Calculated properties

Rb<sub>2</sub>PdBrCl<sub>2</sub>I (Amm2, #38) by DFT (PBEsol) → VRH shear modulus G 6.75 GPa, Hill-averaged Young's modulus 16.88 GPa, highest Γ-point phonon frequency of the simulation cell 325.5 1/cm, energy of mixing ΔE<sub>mix</sub> (reference states: Rb<sub>2</sub>PdCl<sub>3</sub>I and Rb<sub>2</sub>PdBr<sub>3</sub>I, both in space group Amm2) -0.526 meV/atom, Voigt-Reuss-Hill Poisson ratio ν<sub>VRH</sub> 0.250, polycrystalline P-wave velocity 2.304 km s⁻¹
monoclinic Y2O3 (C2/m), Sr substituting for Y (site 2 of 3), 1 in 12 by r2SCAN+rVV10 (remark: doubtful: it includes the strain energy of another functional's geometry) → energy of substitution 4.79 eV
intermetallic TaPd<sub>6</sub>Bi (P4/mmm, #123), neutral Ta vacancy (V<sub>Ta</sub>), 32 atoms per supercell, pure elements as reference by DFT-LDA (remark: doubtful: it includes the strain energy of another functional's geometry) → E<sub>f</sub> 2.37 eV
titanium indium antimonide (Ti<sub>5</sub>In<sub>2</sub>Sb) (I4/mmm, #139), (100) face, d<sub>slab</sub> = 10.4 Å by HSE12s → WF 4.17 eV